At the LDA level, ordered W0.5Mo1.5N (space group P-4m2, No. 115) shows a density of states within about 0.4 eV of the Fermi energy of 0.649 states/eV per atom. At the r²SCAN level, a neutral Te monovacancy (site 3 of 5) in Cu4GaTe5 (space group Cm, No. 8) (30 atoms per supercell) shows a density of states within about 0.4 eV of the Fermi energy of 0.560 states/eV per atom. According to BEEF-vdW, Al4MnPt2 (space group R-3m, No. 166) has a density of states within about 0.2 eV of the Fermi energy of 0.670 states/eV per atom, a spin polarization P close to the Fermi level of -74.87 % and a largest local magnetic moment (spin contribution) of 2.081 μB. According to r2SCAN+rVV10, Mn2NPY (space group Cmcm, No. 63) has a calculated bandgap energy of 0.00 eV. At the r2SCAN+D3(BJ) level, Br5Cs2FRe(100) surface (space group I4mm, No. 107) (film thickness 3.7 Å) (remark: not the ground state) shows a magnetic moment per atom of 0.33 Bohr magnetons per atom. At the GAM level, a Co-for-As substitution in AsGaNi5 (space group P4/mmm, No. 123) (1 of 4 replaced) shows a substitutional energy of 3.12 eV. According to vdW-DF2, a Mn-for-Ti substitution (site 1 of 2) in C4TaTi3 (space group Cmmm, No. 65) (1 of 12 replaced) has a density of states within about 0.4 eV of the Fermi energy of 0.268 states/eV per atom, a spin polarization P close to the Fermi level of -10.92 %, a net spin magnetic moment per cell of 1.955 μB and a largest local magnetic moment (spin contribution) of 1.965 μB. According to r²SCAN, CdCl2SSn (space group Cmcm, No. 63) (remark: doubtful: it includes the strain energy of another functional's geometry) has a heat of formation of -1.04 eV/atom. According to HSEsol, Al3HfZr12 (space group P4/mmm, No. 123) has a density of states within about 0.4 eV of the Fermi energy of 0.793 states/eV per atom. At the rVV10 level, Sb6SeTe8 (space group C2/m, No. 12) shows an atomic volume of 33.5 Å^3/atom. At the MACE-MPA-0 (machine-learned potential) level, InLaSeTe2Zn (space group Pm, No. 6) shows a bulk modulus B of 16 GPa. According to HSE06, Nb substituting for Ta (15-fold site) in Ta4Cr3 (space group Cmmm) (1 in 16) has a substitutional energy of 0.17 eV.